Calculated properties

gaseous HfCp2Me2, name: bis(cyclopentadienyl)dimethylhafnium; binary-encounter-Bethe (BEB) theory on G0W0 levels//ωB97X-D3(BJ) (remark: not checked against measurements); Maxwellian-averaged ionization rate coefficient at an electron temperature of 2 eV: 1.6e-15 m³/s; Maxwellian-averaged ionization rate coefficient at an electron temperature of 3 eV: 1.1e-14 m³/s; Maxwellian-averaged ionization rate coefficient at an electron temperature of 5 eV: 5.9e-14 m³/s; Maxwellian-averaged ionization rate coefficient at an electron temperature of 10 eV: 2.8e-13 m³/s
reaction Mo(CH2CHCH2)Cp(CO)2* → Mo(CH2CHCH2)Cp(CO)* + CO* on Mo(321) precovered with 1.8 CH2CHCH2 per nm², in-plane cell area 1.67 nm²; harmonic transition-state theory on optB88-vdW//rev-vdW-DF2 (remark: the same calculation in rev-vdW-DF2 missed its lab check on clean surfaces' barriers; the layer rearranges into a higher form than its reference, and a lower one may exist; the search may have missed a lower arrangement of the layer; may be too fast, as any rise to the separated fragments isn't counted); log10 of the unblocked reaction probability per gas-surface encounter at 300 °C (no blocking by the layer): 0.0
hydroxylated wurtzite ZnO(0001), with 5.6 bridging OH per nm², surface Zn atom (bonded to 3 O, and to Cl of the adsorbate; 1.3 Å below the adsorbate-free surface's top heavy atom) beside reacted SiHCl3 (split into Cl2HSi (on O) and Cl (on Zn)), coverage 0.92 per nm²; r²SCAN ΔSCF on r²SCAN+rVV10 geometries (remark: its lab check passed, but had no case like this; the slab has an unscreened polarization field; the slab's own field lowers the top's lines by roughly 0.2 eV against the substrate's; other products may be lower); Zn 2p3/2 binding energy shift relative to the substrate peak: 0.05 eV; initial-state component of the Zn 2p3/2 binding energy shift with respect to the substrate line: 0.00 eV
single Pd-for-Ti substitution 1.3 Å deep in the Si-terminated C49-TiSi2(021) slab, a < c < b, Pd relaxes away from the substitutional site; RPBE on rescaled rev-vdW-DF2 geometries (remark: the same calculation in rev-vdW-DF2 missed its lab check on pure metals; the real surface would probably be partly covered by its own adatoms); reaction energy ΔE for host + Pd(s) → Pd-substituted host + Ti(s): 1.24 eV; E_seg (vs. equivalent site 4.5 Å deep, negative when this site is preferred): -1.07 eV
non-crystalline In–Ga–Zn oxide with [In]:[Ga]:[Zn] = 5:1:6, O atom (bonded to 2 In and 1 Zn at 1.99 to 2.09 Å), quenched sample no. 6, free of defects; HSE06 on r²SCAN geometries (remark: such values missed their lab check; a learned potential made the glass); C_Q (e²qQ/h) of ¹⁷O: 4.25 MHz
monolayer CuYP2S6 with a CuInP2S6-type structure, P↑, relaxed from a polar initial configuration; PBEsol with spin-orbit coupling (remark: not checked against measurements; another form is lower than the polar one); VBM at Γ relative to the vacuum level above: -5.990 eV; CB edge position (K point) vs. top vacuum level: -4.143 eV
non-crystalline In–Ga–Zn oxide with [In]:[Ga]:[Zn] = 1:3:6, O atom (bonded to 1 In, 1 Ga and 1 Zn; 3.24 Å from the defect) at an O vacancy with one H 2.5 Å away (charge -1; as H on metal; the missing O was bonded to 1 Ga and 2 Zn; the metals nearest to the vacant site are Zn at 1.3 Å, Ga at 1.7 Å, Ga at 2.8 Å, Zn at 2.9 Å and Zn at 3.4 Å); r²SCAN (remark: such values missed their lab check; a learned potential made the glass; metals trap two of the electrons, and in HSE06 such forms are almost never as stable as charge +1); C_Q (e²qQ/h) of ¹⁷O: 4.51 MHz; EFG asymmetry parameter η: 0.83
non-crystalline In–Ga–Zn oxide with [In]:[Ga]:[Zn] = 3:2:1, O atom (bonded to 3 In and 1 Ga at 1.87 to 2.37 Å), quenched sample no. 6, free of defects; HSE06 on r²SCAN geometries (remark: such values missed their lab check; a learned potential made the glass); C_Q (e²qQ/h) of ¹⁷O: 3.15 MHz
InGaZnO4 (No. 10), O monovacancy, Ga and Zn ordered in rows, charge +1, spin 1/2, on the O site with 3 In and 1 Zn at a mean 2.12 Å, about Cs symmetry, nucleus: In with 5 O at 2.12 to 2.22 Å, 3.42 Å from the atom with the most spin, mean of 2 alike; DD-PBE0 on HSE06 geometries (remark: this charge is never the stable one); indium-115 quadrupole coupling constant eQV_zz/h: 222 MHz; local spin population from Voronoi analysis: 0.129 electrons
non-crystalline In–Ga–Zn oxide with [In]:[Ga]:[Zn] = 3:1:2, O atom (bonded to 1 In, 1 Ga and 1 Zn; 3.23 Å from the defect) at interstitial H (charge -1; as a hydroxyl; nearest metals Ga at 2.4 Å, Ga at 2.5 Å, In at 2.6 Å, In at 2.7 Å and Zn at 3.2 Å); r²SCAN (remark: not checked against measurements; a learned potential made the glass; it may ionize in a larger cell; metals trap two of the electrons, and in HSE06 such forms are almost never as stable as charge +1; without the cell's charged background, about 0.2 eV higher per unit of positive charge; with the core hole its sign may differ); initial-state contribution to the O 1s binding energy shift from the average over O atoms in the defect-free film: -0.25 eV; ΔEB(O 1s, initial state) with respect to the same site in the defect-free cell: -0.02 eV
reaction Ru(EtCp)2* → Ru(EtCp)* + (EtCp)* on Al-terminated RuAl(100) precovered with 1.2 (EtCp) per nm², in-plane cell area 1.61 nm²; RPBE//rev-vdW-DF2 (remark: the barrier may be too high, as the path starts above the reactants' lowest state; the layer rearranges into a higher form than its reference, and a lower one may exist; the search may have missed a lower arrangement of the layer; the saddle is mainly another motion than the bond's breaking); saddle-point energy with respect to the gaseous reactant: 3.73 eV
reaction of PtF6 with CH3OH to form Pt(CH3O)F5 and HF in the gas phase; PW6B95-D3(BJ)//ωB97X-D3(BJ) (remark: the same calculation in ωB97M-V missed its lab check on activation energies; strong spin-orbit coupling is left out); enthalpy change from the isolated reactants to the transition state of step 2 of 2 on the S = 1 surface at 298 K: -44.8 kJ mol⁻¹
bixbyite In2O3, diffusion of interstitial Ni, path: the lowest for long-range travel, charge +2; r²SCAN (remark: not checked against measurements); diffusion energy barrier: 1.23 eV; migration volume ΔVm = ∂Em/∂P: 6.8 Å3
gaseous ScCl(NEt2), name: chloro(diethylamido)scandium; ωB97M-V//ωB97X-D3(BJ) (remark: not checked against measurements); AIE: 5.73 eV
gaseous MnH, name: manganese monohydride; binary-encounter-Bethe (BEB) theory on G0W0 levels//ωB97X-D3(BJ) (remark: not checked against measurements; a ground state's spin is unsure); maximum total EI cross section: 4.89 Å²; E(σ_max) for electron-impact ionization: 58 eV
CH3OH* → CH2OH* + H* on Ru(0001) precovered with 11.8 F/nm², in-plane cell area 1.02 nm²; harmonic transition-state theory on rev-vdW-DF2 (remark: this method missed its lab check on clean surfaces' barriers; the layer rearranges into a higher form than its reference, and a lower one may exist; the barrier may be too high, as the path starts above the reactants' lowest state); log10 of the backward rate constant in site⁻¹ s⁻¹ at 300 °C and unit coverages: 11.8
zinc-blende ZnS (No. 216), Ag-Cl pair (Ag_{Zn}–Cl_{S}), lowest-energy configuration for each charge state; HSE06 (remark: not checked against measurements); ΔE^f (q = 0, hydrostatic, ΔV/V0 = -1.5%): 90 meV; ΔE^f (q = 0, hydrostatic, ΔV/V0 = +1.5%): -90 meV; strain-induced change in formation energy of the defect in charge state 0, most favourable orientation, (001) biaxial strain of -2%: 87 meV; strain-induced change in formation energy of the defect in charge state 0, most favourable orientation, (001) biaxial strain of +2%: -109 meV; strain-induced shift in formation energy for the lowest-energy defect orientation, uniaxial stress along [110], -1% strain, q = 0: 19 meV; strain-induced shift in formation energy for the lowest-energy defect orientation, uniaxial stress along [110], +1% strain, q = 0: -31 meV
diamond(111) with complete H termination of the top C atoms, one H each, ordered monolayer of the alkyne C10H18 (C-H* + R-C≡CH → C-CH=CHR*, R = octyl), areal density 4.56 nm⁻², 1-molecule supercell; r²SCAN+rVV10 on rev-vdW-DF2 geometries (remark: this kind of calculation missed its lab check; such changes were mostly too negative); WF shift vs. uncoated substrate (flat-band vacuum-level step): -0.45 eV
TiC (No. 225), diffusion of interstitial F, highest transition state on the 3D diffusion pathway, F neighbors C ×1 and Ti ×3, host C moved off-lattice, with F dislodging one C and taking its place in the equilibrium geometry; r²SCAN; QTAIM atomic charge q(F): -0.76 e; V_Bader(F): 7.8 Å3
O vacancy near the interface in Hf0.5Zr0.5O2/SiO2/Si(001), 0.1 Å on the Hf0.5Zr0.5O2 side of interface 2, the first interface of SiO2 with Hf0.5Zr0.5O2; r²SCAN (remark: one site in one model; a metastable level in HSE06; the glass itself may hold the carrier; the defect moves or rebonds away from this site; includes a wider rearrangement of the stack; the same calculation in HSE06 missed its lab check); ε(+1/0) − E_VBM, Si: 0.63 eV
rutile TiO2, Mo on the Ti site, charge -1, spin 3/2, about D2h symmetry, nucleus: O with 3 Ti at 1.93 to 2.02 Å, 3.48 Å from the atom with the most spin, mean of 4 alike; HSE06; ¹⁷O A-tensor eigenvalue of smallest magnitude: -0.04 MHz; ¹⁷O HFC principal value Aii (second largest in magnitude): -0.05 MHz; largest-magnitude principal value of the ¹⁷O hyperfine tensor: -0.79 MHz; A_iso^core(¹⁷O): -0.10 MHz
near-interface Ge dangling bond (back bonds: 2 Ge, 1 O) in Al2O3 on Ge(001), 0.3 Å into the Ge from interface 2, the lower (001) face of Ge against Al2O3, total charge 0, reaction: Ge• + NH3 → Ge-NH2 + H; HSE06 (remark: one path at one site in one model; the bonds that change differ from those named; the released atom ends up bonded, not free; not checked against measurements); EFS − E(DB⁰) − E(NH3, gas): 0.70 eV
shorted FeCAP made of (001)-oriented Pca21 ZrO2 and Mo(110) electrodes, 8 cation planes thick, bcc Mo strained to fit the film, abrupt single-domain model, polarization counted from cubic fluorite, with 1 O added for each outermost cation at its top interface, polarized toward the top interface; PBEsol on r²SCAN+rVV10 geometries (remark: not checked against measurements); electric field in the film perpendicular to the interfaces (positive in the polarisation direction): 0.2 MV/cm
4H-SiC, P-C pair (P_{Si}–C_{i}), lowest-energy configuration for each charge state; r²SCAN (remark: not checked against measurements); minimum principal component of the elastic dipole tensor for q = 0 (positive = expansive): 1.9 eV; median of the three elastic dipole tensor eigenvalues for the defect with charge 0 (positive when the crystal tends to expand): 4.8 eV; elastic dipole tensor, max. principal value (q = 0, > 0 for expansion): 35.6 eV
O vacancy near the interface of orthorhombic HfO2(100) on amorphous SiO2, interface 2, 0.3 Å deep in orthorhombic HfO2, 2 bonds to Hf and 1 to Si; HISS (remark: one site in one model; a metastable level in HSE06; a nearby site is lower; a lower state of another sort isn't counted; the same calculation in HSE06 missed its lab check); E(+1/0) − Ev, orthorhombic HfO2: 3.19 eV
amorphous Ga-Zn oxide (Ga:Zn = 5:1), O atom (bonded to 2 Ga and 1 Zn; 3.55 Å from the defect) at an O vacancy holding two H (charge 0; as two H on metals; the missing O was bonded to 3 Ga; nearest metals Ga at 1.7 Å, Ga at 1.9 Å, Ga at 2.1 Å, Zn at 2.9 Å and Ga at 3.0 Å); HSE06 on r²SCAN geometries (remark: such values missed their lab check; a learned potential made the glass); C_Q (e²qQ/h) of ¹⁷O: 5.56 MHz
BN (F-43m), Ti on B's site, net spin 1 μB at charge 0 and 2 μB at charge -1; DD-r²SCAN; E(0/-1) - E_VBM: 5.74 eV; E_CBM - E(0/-1): 0.94 eV
4H-SiC (P63mc) with a substitutional Se concentration of 3.0×10²¹/cm³ (6.25% of C lattice sites), neutral dopant in a periodic supercell, hexagonal site with 4 Si neighbors, undoped r2SCAN lattice parameters, 3m site symmetry, without SOC; r²SCAN (remark: not checked against measurements; the structure may be peculiar to so small a cell; another form is close in energy, and other methods may prefer it); doping-induced shift of the lowest VBM-derived level: -0.471 eV; SW of the lowest VBM sublevel: 28 %; valence band edge shift due to doping (second split component from the bottom): 0.200 eV; VBM spectral weight (second split component from the bottom): 67 %
surface reaction HCN* → CN* + H* on aluminum-terminated D023-ZrAl3(110); optB88-vdW//rev-vdW-DF2 (remark: the same calculation in rev-vdW-DF2 missed its lab check); ETS − EIS, with the adsorbed reactant as initial state: 1.07 eV; saddle-point energy with respect to the gaseous reactant: -0.79 eV
polar o-HfO2 with 6.25% of the cations replaced by La and 1.56% of the O sites left vacant as compensation, ε = +2% (biaxial), (111) film, Hf30La2O63 SQS supercell, uniform P reversal, oxygen moving across the cation planes via a Pbcm structure; HSE06 on r²SCAN+rVV10 geometries; calculated band gap Eg (at the transition state): 5.08 eV
1T-HfS2 (P-3m1), interstitial Co, with the pure elements as reservoirs; r²SCAN+rVV10 with HSE06 band edges (remark: a lower state may be missing; not checked against measurements); ΔHf (EF = E_VBM + Eg/2): -0.28 eV; ground-state defect charge for EF − EV = Eg/2: 1 e
ferroelectric orthorhombic (Pca2_1) Hf0.5Zr0.5O2 with 1.56% uncompensated oxygen vacancies (per O site), (111) thin film under -2% biaxial strain, one quasirandom Hf16Zr16O63 supercell; r²SCAN+rVV10; Q_Bader(O), mean: -1.35 e